DFT results

According to scalar-relativistic LDA, a pair of neutral Cs and Hg atoms in vacuum (pair energy minus the sum of the isolated-atom energies, lowest state found) (remark: not checked against measurements) has an interaction energy at a separation of 0.9 Å of 579.0 eV, an interaction energy at a separation of 1 Å of 366.3 eV, an interaction energy at a separation of 1.1 Å of 234.7 eV, an interaction energy at a separation of 1.2 Å of 153.0 eV, an interaction energy at a separation of 1.3 Å of 101.6 eV and an interaction energy at a separation of 1.4 Å of 68.51 eV.
At the scalar-relativistic Hartree-Fock level, a pair of neutral As and Se atoms in vacuum (pair energy minus the sum of the isolated-atom energies, lowest state found) (remark: not checked against measurements) shows an interaction energy at a separation of 0.25 Å of 11349.0 eV, an interaction energy at a separation of 0.3 Å of 7356.2 eV, an interaction energy at a separation of 0.35 Å of 4894.0 eV, an interaction energy at a separation of 0.4 Å of 3422.9 eV, an interaction energy at a separation of 0.45 Å of 2452.7 eV and an interaction energy at a separation of 0.5 Å of 1783.7 eV.
At the scalar-relativistic PBE0 level, a pair of neutral Ta and Au atoms in vacuum (pair energy minus the sum of the isolated-atom energies, lowest state found) (remark: not checked against measurements) shows an interaction energy at a separation of 1 Å of 304.2 eV.
At the scalar-relativistic LDA level, a pair of neutral C and Ca atoms in vacuum (pair energy minus the sum of the isolated-atom energies, lowest state found) (remark: not checked against measurements) shows an interaction energy at a separation of 0.8 Å of 63.80 eV, an interaction energy at a separation of 0.9 Å of 35.67 eV, an interaction energy at a separation of 1 Å of 19.95 eV, an interaction energy at a separation of 1.1 Å of 11.20 eV, an interaction energy at a separation of 1.2 Å of 6.194 eV and an interaction energy at a separation of 1.3 Å of 3.151 eV.
According to scalar-relativistic ωB97M-V, a pair of neutral Ti and Hf atoms in vacuum (pair energy minus the sum of the isolated-atom energies, lowest state found) (remark: not checked against measurements) has an interaction energy at a separation of 0.7 Å of 621.2 eV, an interaction energy at a separation of 0.8 Å of 361.5 eV and an interaction energy at a separation of 0.9 Å of 213.9 eV.
According to scalar-relativistic LDA, a pair of neutral Sc and Au atoms in vacuum (pair energy minus the sum of the isolated-atom energies, lowest state found) (remark: not checked against measurements) has an interaction energy at a separation of 0.3 Å of 9354.0 eV, an interaction energy at a separation of 0.35 Å of 6268.3 eV, an interaction energy at a separation of 0.4 Å of 4305.0 eV, an interaction energy at a separation of 0.45 Å of 3032.3 eV, an interaction energy at a separation of 0.5 Å of 2195.5 eV and an interaction energy at a separation of 0.6 Å of 1225.1 eV.
At the scalar-relativistic ωB97M-V level, a pair of neutral H and Hf atoms in vacuum (pair energy minus the sum of the isolated-atom energies, lowest state found) (remark: not checked against measurements; lacks spin-orbit coupling, which matters here) shows an interaction energy at a separation of 1 Å of 8.698 eV, an interaction energy at a separation of 1.1 Å of 4.594 eV, an interaction energy at a separation of 1.2 Å of 1.848 eV, an interaction energy at a separation of 1.3 Å of 0.008 eV and an interaction energy at a separation of 1.4 Å of -1.204 eV.
At the scalar-relativistic PBE0 level, a pair of neutral Rb and In atoms in vacuum (pair energy minus the sum of the isolated-atom energies, lowest state found) (remark: not checked against measurements) shows an interaction energy at a separation of 0.3 Å of 10736.5 eV, an interaction energy at a separation of 0.35 Å of 7327.9 eV, an interaction energy at a separation of 0.4 Å of 5156.1 eV, an interaction energy at a separation of 0.45 Å of 3635.1 eV, an interaction energy at a separation of 0.5 Å of 2644.0 eV and an interaction energy at a separation of 0.6 Å of 1513.6 eV.
According to scalar-relativistic ωB97M-V, a pair of neutral Ag and Ba atoms in vacuum (pair energy minus the sum of the isolated-atom energies, lowest state found) (remark: not checked against measurements) has an interaction energy at a separation of 0.35 Å of 9488.3 eV, an interaction energy at a separation of 0.4 Å of 6614.9 eV, an interaction energy at a separation of 0.45 Å of 4779.0 eV, an interaction energy at a separation of 0.5 Å of 3528.0 eV, an interaction energy at a separation of 0.6 Å of 1977.8 eV and an interaction energy at a separation of 0.7 Å of 1154.5 eV.
At the scalar-relativistic LDA level, a pair of neutral Li and Zr atoms in vacuum (pair energy minus the sum of the isolated-atom energies, lowest state found) (remark: not checked against measurements) shows an interaction energy at a separation of 2.4 Å of -1.244 eV.
According to scalar-relativistic Hartree-Fock, a pair of neutral P and In atoms in vacuum (pair energy minus the sum of the isolated-atom energies, lowest state found) (remark: not checked against measurements) has an interaction energy at a separation of 1.2 Å of 50.13 eV, an interaction energy at a separation of 1.3 Å of 34.11 eV, an interaction energy at a separation of 1.4 Å of 23.38 eV, an interaction energy at a separation of 1.5 Å of 15.99 eV, an interaction energy at a separation of 1.6 Å of 10.87 eV and an interaction energy at a separation of 1.8 Å of 4.762 eV.
At the scalar-relativistic Hartree-Fock level, a pair of neutral Ar and Ba atoms in vacuum (pair energy minus the sum of the isolated-atom energies, lowest state found) (remark: not checked against measurements) shows an interaction energy at a separation of 3.25 Å of 0.364 eV, an interaction energy at a separation of 3.5 Å of 0.264 eV, an interaction energy at a separation of 3.75 Å of 0.195 eV and an interaction energy at a separation of 4 Å of 0.142 eV.